Computed values

With PBEsol ΔSCF on r2SCAN+rVV10 geometries, we obtain for a C atom (in C3CoNO4; bonded to O and Co) of reacted Co(CO)3(NO) (split into C2CoNO3 (on Ir) and CO (on Ir and O)) on Ir(111), with a quarter layer of O in fcc hollows (2×2) (coverage 0.98 per nm²) (remark: not checked against measurements; other products may be lower) a C 1s CLS with the bare substrate's work function added, vs. gaseous Co(CO)3(NO) (C site bonded to O and Co) of -2.03 eV.
Calculations on a Cr substitutional on Si (Cr(Si)) in 3C-silicon carbide [F-43m] (3C polytype, charge +1, spin 1/2, about D2d symmetry, nucleus: C with 4 Si at 1.88 to 1.89 Å, 3.62 Å from the atom with the most spin, mean of 8 alike) with PBEsol on HSE06 geometries yield an isotropic HFCC for ¹³C of 0.67 MHz, a ¹³C anisotropic hyperfine parameter b (A∥ = a + 2b) of 0.46 MHz and a net unpaired spin inside the atomic Voronoi polyhedron of 0.000 electrons.
Calculations on the (112)[1-10] symmetric tilt grain boundary in C11b MoSi2 (pulled along its normal at 0 K with the lateral lattice held, 42-site bicrystal 4.5 Å across at its narrowest with boundaries 14 Å apart, 450 eV cutoff, strain counted from the clean bicrystal's length) with DFT (r2SCAN) (remark: not fully relaxed) yield a maximum void radius (center to nearest nucleus) at 12% strain of 2.7 angstrom and a maximum sideways shift between adjacent atoms at a strain of 12% of 0.5 angstrom.
Calculations on a freestanding (001)-oriented ZrO2 thin film 6 cation layers thick, cut from the ferroelectric orthorhombic Pca2_1 phase (polar c axis, 1×2 cell, 2 OH⁻ on the P+ face and 2 H⁺ on the P− face, 2 Sc_Zr + 1 V_O per 53 Å² cell, Sc in the outermost cation layer of the P− face) with one-shot HSE06 on r2SCAN+rVV10 orbitals and geometries (remark: not checked against measurements; sensitive to the arrangement of H; the k-mesh can miss a band edge) yield an ionization energy at the positive polar face of 7.30 eV, an ionisation potential at the negatively polarised face of 6.34 eV, a χ (P⁺ surface) of 2.27 eV, a P− surface electron affinity of 1.31 eV and a calculated electronic band gap (counting any surface states) of 5.02 eV.
Calculations on H3O⁺-mediated Si–N hydrolysis in the SiN_x cluster model Si(OH)3-NHSi(NH2)3 in aqueous acid (microsolvated by 3 extra waters, 1 mol/L etchant, associative route) with ωB97M-V/SMD//B3LYP-D4 (remark: this method missed its lab check; the change with temperature is unreliable; ωB97M-V's Si-N barriers are far below those from measured etch rates) yield a ΔG‡(80 °C, largest rise from reactants or any earlier minimum) of 53.5 kJ/mol, a log10 of the per-bond transition state theory rate in s⁻¹ at 80 °C in 1 M etchant of 5.0, a ΔG‡(160 °C, largest rise from reactants or any earlier minimum) of 58.4 kJ/mol and a log10 of the per-bond transition state theory rate in s⁻¹ at 160 °C in 1 M etchant of 5.9.
With HSE06 band edges on the r2SCAN+rVV10 line-up, we obtain for a shorted capacitor of tetragonal (P4mm) KNbO3 (001) between Au(001) electrodes (16 cation planes thick, ending in NbO2 below and KO above, fcc Au strained to fit the film, abrupt single-domain model, polarized toward the top interface, reached by spontaneous reversal from the opposite polarity) (remark: this method missed its lab check; sensitive to the k-mesh; a band edge is near the Fermi level in r2SCAN+rVV10, so carriers may spill into the film) an EC − EF at the interface that the polarisation points away from of 0.43 eV, an electron SBH at the interface on the head side of the polarization vector of 1.71 eV, a p-type Schottky barrier with polarisation pointing away from the interface of 2.49 eV and a hole Schottky barrier height with polarization pointing toward the interface of 1.21 eV.
Calculations on the [Cr(C2H4NO2)(OH)(H2O)3]⁺ cation in water (octahedral, quartet, ligand bound by 1 amine N and 1 carboxyl O; ligand, in any protonation state: glycinate) with B3LYP-D4/C-PCM with no outer waters yield a highest harmonic vibrational frequency of 3805 cm^-1.
With DD-r2SCAN, we obtain for a vacancy of Se in zinc-blende ZnSe [F-43m] (in its lowest form at each charge) (remark: not checked against measurements) a charge-state +2 relaxation volume, Fermi level pinned to the valence band edge of 23.7 Å³, a relaxation volume in charge state +2 with the Fermi level at the conduction band minimum of 46.1 Å³, a rate of change of the formation energy with equibiaxial tensile strain in (001), charge +2, Fermi level at the top of the valence band of -81 meV/% and a strain coefficient of the formation energy for uniaxial stress along [110], tension positive, charge state q = +2, EF = VBM of -41 meV/%.
With hybrid DFT (HSE06), we obtain for an Y substitutional on Ga (Y(Ga)) in CuAu-I ordered In0.5Ga0.5As [P-4m2] (ordered alloy, lowest-energy configuration for each charge state) (remark: not checked against measurements) a minimum principal component of the elastic dipole tensor for q = 0 (positive = expansive) of 6.9 eV, an intermediate eigenvalue of the elastic dipole tensor in charge state 0 (positive for lattice expansion) of 9.1 eV and a largest principal value of the elastic dipole tensor in charge state 0 (positive for lattice expansion) of 9.1 eV.
Calculations on a Ca substitutional on Al next to a Si substitutional on Al (Ca(Al)–Si(Al)) in sapphire (alumina) (charge +1, spin 1/2, about C1 symmetry, nucleus: O with 4 Al at 1.84 to 1.98 Å, 2.8 Å from the atom with the most spin) with r2SCAN on HSE06 geometries yield an eQV_zz/h at the ¹⁷O nucleus of 2.01 MHz and a net unpaired spin inside the atomic Voronoi polyhedron of 0.029 electrons.
Calculations on Be on Ga's site next to a vacancy of Ga in zinc-blende GaAs [F-43m] (charge -1, Cs symmetry) with RPBE at r2SCAN's lattice (remark: the ground state's spin is unsure) yield an average Be–As bond length (4 bonds of the defect Be, 64-site supercell, single k-point) of 2.288 angstrom.
Calculations on a La substitutional on Zr next to interstitial H (La(Zr)–H(i)) in ordered Hf0.5Zr0.5O2 [Pc] (polar orthorhombic phase, Hf and Zr in alternate (001) planes, charge -1, spin 1/2, about C1 symmetry, nucleus: Hf with 7 O at 2.06 to 2.23 Å, 3.37 Å from the atom with the most spin) with PBEsol on HSE06 geometries (remark: hardly checked against measurements for such a metal; this charge is never the stable one; the isotropic part lacks core polarization) yield an A_iso(¹⁷⁷Hf) of 21.4 MHz and a dipolar ¹⁷⁷Hf hyperfine coupling constant T (A∥ = a_iso + 2T) of -1.04 MHz.